DFT results

1. half-monolayer (2×1) phase of O in triply coordinated sites on Mo(110), Cl atom (in Cl2HSi; bonded to Si; one of 2 alike) of reacted SiHCl3 (split into Cl2HSi (on O) and Cl (on Mo)), 0.89 nm⁻² coverage: PBEsol ΔSCF on r2SCAN+rVV10 geometries (remark: not checked against measurements; other products may be lower) ΔBE(Cl 2p3/2) vs. Cl bonded to Si in SiHCl₃(g) (adsorbate-free surface work function Φ added) -1.26 eV
2. hydroxylated α-Al₂O₃(0001) (15.3 bridging OH/nm²), Cl atom (in Cl3Zr; bonded to Zr; accepting an H bond from O; Cl-Zr 2.42 Å; one of 2 alike) of the adsorbed product of the step O-H* + ZrCl4 → O-ZrCl3* + HCl, 0.73 nm⁻² coverage: HSE06 ΔSCF on r2SCAN+rVV10 geometries (remark: not checked against measurements; the product may have lower forms) Cl 2p3/2 XPS chemical shift referenced to the Cl atom bonded to Zr in the free ZrCl₄ molecule -3.23 eV